Computed values

[HSEsol] GeSe, sheet: electron affinity (EA) = 3.3 eV
[r2SCAN+rVV10] NbTaPdS6, isolated sheet, +4% biaxial strain in its plane: electron affinity (EA) = 5.8 eV
[r²SCAN] ScSbTe3, isolated sheet (remark: doubtful): electron affinity (EA) = 3.5 eV
[PBEsol] Bi5SbTe9, sheet, -1% biaxial strain in its plane: electron affinity (EA) = 4.3 eV
[HSE06] FeCrBr6, isolated sheet, +1.6% biaxial strain in its plane (remark: not the ground state): electron affinity (EA) = 5.2 eV
[PBEsol] ordered SnS1.5Se0.5, isolated sheet, +6% uniaxial strain along a shortest lattice vector, other dimensions held: electron affinity (EA) = 5.6 eV
[HSE06@PBE] LaYGeI2, sheet, +0.75% biaxial strain in its plane (remark: doubtful): electron affinity (EA) = 4.2 eV
[r²SCAN] HfZrSe3Te, sheet, +0.5% biaxial strain in its plane: electron affinity (EA) = 5.0 eV
[r²SCAN] Sn3HfS8, isolated sheet, +1% biaxial strain in its plane: electron affinity (EA) = 5.8 eV
[PBEsol] SnZrS2Se2, isolated sheet, +3% biaxial strain in its plane: electron affinity (EA) = 5.8 eV
[HSEsol] AlInO3, isolated sheet, on the lattice of GaAlO3 (remark: doubtful): electron affinity (EA) = 7.7 eV
[PBE] copper(II) chloride (CuCl2), isolated sheet, +2% biaxial strain in its plane: electron affinity (EA) = 6.4 eV